[LDA] CdSiCl₆ (R-3): hole effective mass mh* harmonically averaged over directions = 1.784 mₑ